Simulation summary

| Compound | Case | Theory | net Bader charge on the reacting Si atom at the saddle point [e] | net Bader charge on the reacting C atom at the saddle point [e] | net Bader charge on the reacting I atom at the saddle point [e] | net Bader charge on the reacting H atom at the saddle point [e] |
|---|---|---|---|---|---|---|
| α-cristobalite SiO2(101) with 2.4 OSiMe3 and 2.4 OH per nm² | etch step (*O)Si(CH3)3 + HI(g) → (*O)SiI(CH3)2 + CH4(g) (HI replacing CH3), 1.63 nm² cell | r2SCAN+rVV10 | 2.96 | -0.24 | -0.70 | -0.02 |